Q: What does DFT-PBEsol give for Ga4Al3As7 [R3]?
A: The directional harmonic mean hole mass ⟨1/m_h*⟩⁻¹ is 0.147 m_0.